Computed values

| crystal | space group | theory | remark | result |
|---|---|---|---|---|
| Rb2KTlI4 | P2/m | r²SCAN | doubtful | directional harmonic mean hole mass ⟨1/m$_{h}$*⟩⁻¹ 1.747 mₑ |
| rhombohedral ordered AlP$_{0.2}$As$_{0.8}$ | R3m | PBEsol | - | directional harmonic mean hole mass ⟨1/m$_{h}$*⟩⁻¹ 0.261 mₑ; modulus of rigidity (Hill average) 40.75 GPa; Hill Young's modulus E$_{H}$ 103.5 GPa; elastic stiffness c11 137.3 GPa; elastic stiffness c12 48.08 GPa |
| Ba3NP | P63/mmc | r²SCAN | - | directional harmonic mean hole mass ⟨1/m$_{h}$*⟩⁻¹ 0.324 mₑ |
| orthorhombic Be$_{2}$SbN$_{3}$ | Cmc2$_{1}$ | PBEsol | - | directional harmonic mean hole mass ⟨1/m$_{h}$*⟩⁻¹ 0.543 mₑ; modulus of rigidity (Hill average) 117.1 GPa; Hill Young's modulus E$_{H}$ 286.1 GPa; Poisson's ratio (Hill) 0.222; polycrystalline P-wave velocity 7.923 km s⁻¹ |
| hexagonal ordered K$_{2}$NaP$_{0.5}$Sb$_{0.5}$ | P$\bar{6}$m2 | PBEsol | - | directional harmonic mean hole mass ⟨1/m$_{h}$*⟩⁻¹ 0.531 mₑ; modulus of rigidity (Hill average) 10.24 GPa; Hill Young's modulus E$_{H}$ 25.53 GPa; elastic stiffness c11 33.26 GPa; elastic stiffness c12 12.01 GPa |
| monoclinic Sr$_{4}$AsSe$_{2}$I | P2/m | PBEsol | - | directional harmonic mean hole mass ⟨1/m$_{h}$*⟩⁻¹ 0.381 mₑ; modulus of rigidity (Hill average) 24.14 GPa; Hill Young's modulus E$_{H}$ 59.94 GPa; maximum zone-centre vibrational frequency of the computational cell 167.4 cm⁻¹; Poisson's ratio (Hill) 0.241; polycrystalline P-wave velocity 3.905 km s⁻¹ |
| NaLiBe2P2 | P-3m1 | PBEsol | - | directional harmonic mean hole mass ⟨1/m$_{h}$*⟩⁻¹ 0.445 mₑ; modulus of rigidity (Hill average) 42.65 GPa; Hill Young's modulus E$_{H}$ 101.8 GPa; elastic stiffness c11 197.0 GPa; elastic stiffness c12 45.90 GPa |
| monoclinic ScTaO$_{4}$ | P2$_{1}$/c | LAK | - | directional harmonic mean hole mass ⟨1/m$_{h}$*⟩⁻¹ 2.488 mₑ |
| monoclinic BaTa$_{2}$O$_{6}$ | C2/m | HSE06 | doubtful | directional harmonic mean hole mass ⟨1/m$_{h}$*⟩⁻¹ 1.264 mₑ |
| K2MgZn2Se4 | C2/m | LDA | - | directional harmonic mean hole mass ⟨1/m$_{h}$*⟩⁻¹ 0.830 mₑ |
| BaNbSbO6 | Cm | HISS | doubtful | directional harmonic mean hole mass ⟨1/m$_{h}$*⟩⁻¹ 2.981 mₑ |
| orthorhombic K$_{2}$Al$_{2}$Po$_{3}$Te | Fmm2 | MS1 | - | directional harmonic mean hole mass ⟨1/m$_{h}$*⟩⁻¹ 0.557 mₑ |
| In3GaAs2Sb2 | Cm | HISS+SOC | doubtful: the gap is so narrow that the bands may be inverted | directional harmonic mean hole mass ⟨1/m$_{h}$*⟩⁻¹ 0.061 mₑ |
| hexagonal KBrF$_{2}$ | P6$_{3}$/mmc | PBEsol | - | directional harmonic mean hole mass ⟨1/m$_{h}$*⟩⁻¹ 2.179 mₑ; elastic stiffness c11 23.70 GPa; elastic stiffness c12 11.67 GPa; elastic stiffness c13 15.08 GPa; elastic stiffness c33 32.47 GPa |
| C4KNaPt2Rb2 | Cm | PBEsol | doubtful | directional harmonic mean hole mass ⟨1/m$_{h}$*⟩⁻¹ 0.478 mₑ |
| monoclinic RbGaBr$_{3}$ | C2/m | r²SCAN | - | directional harmonic mean hole mass ⟨1/m$_{h}$*⟩⁻¹ 1.981 mₑ; maximum zone-centre vibrational frequency of the computational cell 310.9 cm⁻¹ |